Simulation summary

compound  system  theory  remark  standard electrode potential relative to the standard hydrogen electrode (SHE) [V]
aqueous half-reaction [As(C2O4)(OH)4]⁻ + 2 e⁻ ⇌ [AsO2(C2O4)]³⁻ + 2 H2O  ligand, in any protonation state: oxalate  ωB97M-V/SMD//B3LYP-D4 with 12 explicit outer waters  the method's mean absolute error on like measurements is 0.19 V  -0.18
aqueous half-reaction [WOF5(OH)]²⁻ + H⁺ + e⁻ ⇌ [WOF5]²⁻ + H2O  -  PBE0-D3(BJ)/SMD//B3LYP-D4 with 12 explicit outer waters  the method's mean absolute error on like measurements is 0.19 V  0.42